* schiavinatoite (NbBO4): r2SCAN+rVV10 lowest optical phonon frequency 143 cm-1, maximum phonon frequency ω_max at Γ (with NAC) 1150 cm-1, combined spectral width of the hyperbolic regions 422 cm-1, lowest polar phonon frequency 314 cm-1
* VO2(ClO2) (P2_1, monoclinic): r2SCAN+rVV10 lowest optical phonon frequency 86 cm-1, maximum phonon frequency ω_max at Γ (with NAC) 1041 cm-1, combined spectral width of the hyperbolic regions 538 cm-1, lowest polar phonon frequency 86 cm-1
* zircon-type ScVO4 (I41/amd): r2SCAN+rVV10 lowest optical phonon frequency 95 cm-1, maximum phonon frequency ω_max at Γ (with NAC) 982 cm-1
* PrTiO2N (P2_12_12_1, orthorhombic): r2SCAN+rVV10 lowest optical phonon frequency 89 cm-1, maximum phonon frequency ω_max at Γ (with NAC) 908 cm-1, combined spectral width of the hyperbolic regions 466 cm-1, lowest polar phonon frequency 109 cm-1
* SnS2 (R-3m, rhombohedral): r2SCAN+rVV10 lowest optical phonon frequency 23 cm-1, maximum phonon frequency ω_max at Γ (with NAC) 361 cm-1
* α-MoO3·H2O: r2SCAN+rVV10 lowest optical phonon frequency 59 cm-1, maximum phonon frequency ω_max at Γ (with NAC) 3655 cm-1
* ZnNbVO6 (Cm): r2SCAN+rVV10 lowest optical phonon frequency -10 cm-1, maximum phonon frequency ω_max at Γ (with NAC) 976 cm-1
* ZnBe2Cl6 (Ccce, orthorhombic): r2SCAN+rVV10 lowest optical phonon frequency 40 cm-1, maximum phonon frequency ω_max at Γ (with NAC) 655 cm-1, combined spectral width of the hyperbolic regions 211 cm-1, lowest polar phonon frequency 93 cm-1
* RbNi2Se3 (R-3m, rhombohedral): r2SCAN+rVV10 lowest optical phonon frequency 53 cm-1, maximum phonon frequency ω_max at Γ (with NAC) 296 cm-1
* RbAlSe2 (C2/c, monoclinic): r2SCAN+rVV10 lowest optical phonon frequency 26 cm-1, maximum phonon frequency ω_max at Γ (with NAC) 446 cm-1, combined spectral width of the hyperbolic regions 122 cm-1
* α-LaB3O6: r2SCAN+rVV10 lowest optical phonon frequency 109 cm-1, maximum phonon frequency ω_max at Γ (with NAC) 1559 cm-1, combined spectral width of the hyperbolic regions 738 cm-1, lowest polar phonon frequency 146 cm-1
* LiBiSeBr2 (Cmcm): r2SCAN+D4 lowest optical phonon frequency -27 cm-1, maximum phonon frequency ω_max at Γ (with NAC) 434 cm-1
* Cs2SrCl4 (I-42d, tetragonal): r2SCAN+rVV10 lowest optical phonon frequency -47 cm-1, highest phonon frequency 217 cm-1
* Mo4O11Br2 (C2, monoclinic): r2SCAN+rVV10 lowest optical phonon frequency 39 cm-1, maximum phonon frequency ω_max at Γ (with NAC) 957 cm-1
* TlTaO2I2 (P4/mmm, tetragonal): r2SCAN+rVV10 lowest optical phonon frequency -110 cm-1, maximum phonon frequency ω_max at Γ (with NAC) 628 cm-1
* BiBr3 (P2_1/c, monoclinic): r2SCAN+rVV10 lowest optical phonon frequency 28 cm-1, highest phonon frequency 192 cm-1
* Bi2SnSe4 (R-3m, rhombohedral): r2SCAN+rVV10 lowest optical phonon frequency 30 cm-1, maximum phonon frequency ω_max at Γ (with NAC) 179 cm-1
* BeHfSe3 (Cmc21): r2SCAN+rVV10 lowest optical phonon frequency 42 cm-1, maximum phonon frequency ω_max at Γ (with NAC) 531 cm-1, combined spectral width of the hyperbolic regions 177 cm-1, lowest polar phonon frequency 79 cm-1
* K3BC2N2 (I4/mmm, tetragonal): r2SCAN+rVV10 lowest optical phonon frequency -76 cm-1, maximum phonon frequency ω_max at Γ (with NAC) 1986 cm-1
* LaBO3 (Pnma, orthorhombic): r2SCAN lowest optical phonon frequency 102 cm-1, lowest polar phonon frequency 112 cm-1, wavenumber span over which the real part of the dielectric function ε1 is negative, within 30 to 330 cm⁻¹ 88 cm-1
* Ti2PoO6 (P-31m, trigonal): r2SCAN+rVV10 lowest optical phonon frequency 46 cm-1, lowest polar phonon frequency 74 cm-1, wavenumber span over which the real part of the dielectric function ε1 is negative, within 30 to 330 cm⁻¹ 131 cm-1
* Th2N2Te (I4/mmm, tetragonal): r2SCAN+rVV10 lowest optical phonon frequency 67 cm-1, maximum phonon frequency ω_max at Γ (with NAC) 616 cm-1, combined spectral width of the hyperbolic regions 260 cm-1
* KLi5Se3 (Amm2): r2SCAN+rVV10 lowest optical phonon frequency 75 cm-1, maximum phonon frequency ω_max at Γ (with NAC) 457 cm-1, combined spectral width of the hyperbolic regions 165 cm-1
* NaReO4 (I4_1/a, tetragonal): r2SCAN+rVV10 lowest optical phonon frequency 82 cm-1, maximum phonon frequency ω_max at Γ (with NAC) 992 cm-1, ν(Na) with the other atoms fixed 159 cm-1
* PbBi2Te2Se2 (R-3m, rhombohedral): r2SCAN+rVV10 lowest optical phonon frequency 28 cm-1, maximum phonon frequency ω_max at Γ (with NAC) 160 cm-1
* BaLaAgBr6 (P-6, hexagonal): r2SCAN+rVV10 lowest optical phonon frequency 17 cm-1, highest phonon frequency 172 cm-1
* Nb2Mo2O11 (C2/m, monoclinic): r2SCAN+D4 lowest optical phonon frequency 46 cm-1, maximum phonon frequency ω_max at Γ (with NAC) 1056 cm-1, combined spectral width of the hyperbolic regions 728 cm-1, lowest polar phonon frequency 163 cm-1
* Tl2HgSiTe4 (I-42m, tetragonal): r2SCAN+rVV10 lowest optical phonon frequency 21 cm-1, maximum phonon frequency ω_max at Γ (with NAC) 345 cm-1
* TiOF2 (Cc, monoclinic): r2SCAN+rVV10 lowest optical phonon frequency 107 cm-1, maximum phonon frequency ω_max at Γ (with NAC) 1022 cm-1, combined spectral width of the hyperbolic regions 676 cm-1
* NaAlGeSe4 (I222, orthorhombic): r2SCAN+rVV10 lowest optical phonon frequency 39 cm-1, maximum phonon frequency ω_max at Γ (with NAC) 425 cm-1, Na vibrational wavenumber (in phase with its own images) 98 cm-1
* Ra2SrCl6 (P-62m, hexagonal): r2SCAN+rVV10 lowest optical phonon frequency 49 cm-1, highest phonon frequency 230 cm-1
* Ni2RhH3 (I4/mmm, tetragonal): r2SCAN lowest optical phonon frequency 67 cm-1, ω_max(Γ) without LO-TO splitting 1055 cm-1, ν(H) with the other atoms fixed 579 cm-1